Simulation summary

compound, case, functional, remark, "segregation energy from the fifth atomic layer to the top atomic layer, with that site's H gone to the gas as ½ H2 (negative if favourable) [eV]"
H-covered 4H-SiC(000-1), "neutral O atom on C's site, 0.98 nm² cell", r²SCAN+rVV10, "this method missed its lab check; a state is metallic, and so sensitive to the k-mesh; includes a rearrangement of the surface", -1.37